Simulation summary

rev-vdW-DF2 run on Mo2Re2S7Se (Pm), neutral Mo vacancy (next to 5 S and 1 Se), 24-atom cell finished: density of states within about 0.4 eV of the Fermi level = 0.490 states/eV per atom
DFT (PBEsol) run on cubic WFe4Zn intermetallic (F-43m, #216), Au_Fe defect, 1 out of 16 finished: density of states within about 0.4 eV of the Fermi level = 0.943 states/eV per atom, spin polarisation near the Fermi level = -9.27 %, net spin moment of the cell = 19.38 μB, largest spin moment on one atom = 1.544 μB
vdW-DF3-opt1 run on trigonal Si3GeSn2 (P3m1, #156), Si_Sn^{×} defect (site 4 of 4), 36-atom simulation cell finished: density of states within about 0.4 eV of the Fermi level = 0.188 states/eV per atom
HSE06 hybrid DFT run on orthorhombic Ta5Rh intermetallic (Cmmm, #65), V_Ta^{×} defect (next to 8 Ta), 36-atom simulation cell finished: density of states within about 0.4 eV of the Fermi level = 0.606 states/eV per atom
r2SCAN meta-GGA run on B20 nickel monosilicide (P213, #198), Fe_Ni defect, 1 out of 16 (remark: doubtful: the average over energy may be far from the value at the Fermi level itself, and can even change the other way) finished: density of states within about 0.4 eV of the Fermi level = 0.308 states/eV per atom
DFT (PBEsol) run on hexagonal Ca5Ir3O12 (calcium iridium oxide) (P-62m, #189), Zr_Ca defect (7-fold site), 1 out of 10 (remark: doubtful: the average over energy may be far from the value at the Fermi level itself, and can even change the other way) finished: density of states within about 0.4 eV of the Fermi level = 0.466 states/eV per atom
r2SCAN meta-GGA run on tetragonal Hf3Ir5B2 (hafnium iridium boride) (P4/mbm, #127), Pd_Ir defect (12-fold site), dopant: Pd, 10% finished: density of states within about 0.4 eV of the Fermi level = 0.345 states/eV per atom
r²SCAN+SOC run on tetragonal Ca2IrCuN (calcium iridium copper nitride) (P4/mmm, #123) finished: density of states within about 0.4 eV of the Fermi level = 0.349 states/eV per atom
r2SCAN meta-GGA run on rhombohedral TaMo6 intermetallic (R-3, #148), Pb_Ta defect, 1 out of 5 finished: density of states within about 0.4 eV of the Fermi level = 0.558 states/eV per atom
r2SCAN meta-GGA run on Y4SbAsSe2 (P2/m), neutral As-on-Se antisite (site 1 of 2), 32-atom cell finished: density of states within about 0.4 eV of the Fermi level = 0.312 states/eV per atom
HSE06 hybrid DFT run on monoclinic TaSi2C3 (Cm, #8), Si_i^{×} defect, 36-atom simulation cell finished: density of states within about 0.4 eV of the Fermi level = 0.116 states/eV per atom
HSE06 hybrid DFT run on V9W4 (R-3m) finished: density of states within about 0.4 eV of the Fermi level = 0.500 states/eV per atom
HSE06 hybrid DFT run on cubic Co4InS8 (cobalt indium sulfide) (F-43m, #216), In_S^{×} defect (4-fold site), 26-atom simulation cell finished: density of states within about 0.4 eV of the Fermi level = 0.110 states/eV per atom
DFT (PBEsol) run on monoclinic SrLaIr intermetallic (P21/m, #11), Pt_Ir defect, 1 out of 8 finished: density of states within about 0.4 eV of the Fermi level = 0.580 states/eV per atom
DFT (PBEsol) run on trigonal AuCuIn2Sn4 intermetallic (P3m1, #156) finished: density of states within about 0.4 eV of the Fermi level = 0.465 states/eV per atom
rVV10 run on tetragonal Fe8MnSi15 (iron manganese silicide) (I4mm, #107) finished: density of states within about 0.4 eV of the Fermi level = 0.401 states/eV per atom, spin polarisation near the Fermi level = 9.51 %, largest spin moment on one atom = 3.052 μB